First-principles data

When In2Cu (space group R-3m, rhombohedral) is calculated with HSE06 hybrid DFT, the D(E) averaged from about 0.2 eV below to about 0.2 eV above EF is 0.343 states/eV per atom and the average band velocity magnitude at EF is 12.56 10⁵ m/s. When L12 InAg3 (strained +5.4% in shear between [110] and [001]) is calculated with rMGGAC, the D(E) averaged from about 0.2 eV below to about 0.2 eV above EF is 0.287 states/eV per atom and the average band velocity magnitude at EF is 12.45 10⁵ m/s. We ran r2SCAN meta-GGA on Ga2Ag2Sc (space group I4/mmm, tetragonal) and found that its D(E) averaged from about 0.2 eV below to about 0.2 eV above EF is 0.607 states/eV per atom. We ran MS-B86bl on Al4Ni2IrRh (space group Pmm2, orthorhombic) and found that its D(E) averaged from about 0.2 eV below to about 0.2 eV above EF is 0.402 states/eV per atom. We ran GGA-PBEsol on In2Au (space group Fm-3m, cubic) and found that its D(E) averaged from about 0.2 eV below to about 0.2 eV above EF is 0.347 states/eV per atom, its average band velocity magnitude at EF is 11.40 10⁵ m/s, its Drude plasma energy ħω_p averaged over directions is 7.386 eV and its orientation-averaged ρλ product is 11.18 10⁻¹⁶ Ω m². When C54 TiSi2 (-3.6% biaxial strain in (001), no Poisson relaxation) is calculated with MS-PBEl, the D(E) averaged from about 0.2 eV below to about 0.2 eV above EF is 0.342 states/eV per atom, the strain energy Es is 44.42 meV atom⁻¹ and the ⟨σ∥⟩ (tension positive) is -15.43 GPa. We ran MS1 on Al2RhRu (space group Fm-3m, cubic) and found that its D(E) averaged from about 0.2 eV below to about 0.2 eV above EF is 0.256 states/eV per atom and its average band velocity magnitude at EF is 9.104 10⁵ m/s. When WTiZr (space group Imma, orthorhombic) is calculated with DFT-LDA, the D(E) averaged from about 0.2 eV below to about 0.2 eV above EF is 1.389 states/eV per atom. We ran r²SCAN+rVV10+SOC on ZnPdSr2 (space group R3m, rhombohedral) and found that its D(E) averaged from about 0.2 eV below to about 0.2 eV above EF is 0.569 states/eV per atom. We ran SOGGA on ZrV2S5Te (space group P3m1, trigonal) (at the lattice parameters of V2MoS5Te) and found that its D(E) averaged from about 0.2 eV below to about 0.2 eV above EF is 0.541 states/eV per atom, its electron spin polarization in an energy window around EF is -29.09 % and its maximum local spin moment is 0.681 μ_B. We ran AM05 on BiPtBaO6 (space group P312, trigonal) (-1% [11-20] uniaxial strain) and found that its D(E) averaged from about 0.2 eV below to about 0.2 eV above EF is 0.869 states/eV per atom. We ran GGA-PBEsol on Sb3Se2 (space group R-3m, rhombohedral) and found that its D(E) averaged from about 0.2 eV below to about 0.2 eV above EF is 0.608 states/eV per atom. We ran r2SCAN meta-GGA on Zn3Au4Hf (space group P4/mmm, tetragonal) and found that its D(E) averaged from about 0.2 eV below to about 0.2 eV above EF is 0.402 states/eV per atom. We ran GGA-PBEsol on CoZn3N (space group P4/mmm, tetragonal) (-1% [001] uniaxial strain) and found that its D(E) averaged from about 0.2 eV below to about 0.2 eV above EF is 0.378 states/eV per atom, its electron spin polarization in an energy window around EF is 3.50 %, its maximum local spin moment is 0.499 μ_B, its strain energy Es is 1.030 meV atom⁻¹ and its σ_uniaxial (tensile > 0) is -2.651 GPa. We ran rev-vdW-DF2 on BaIr2Sb2 (space group I4/mmm) and found that its D(E) averaged from about 0.2 eV below to about 0.2 eV above EF is 0.549 states/eV per atom. We ran AM05 on Ni4CaSiP2 (space group P4/mmm, tetragonal) and found that its D(E) averaged from about 0.2 eV below to about 0.2 eV above EF is 0.576 states/eV per atom.